Computed values

formula & space group & case & functional & total energy with respect to the Cm configuration with 46% unlike-atom pairs [meV/atom] \\
\hline
InGaAl₂Sb₄ & P1 & 50% unlike-species pairs, P1 ordering & PET-OMAD-S+D3(BJ) (machine-learned potential) & 0.993 \\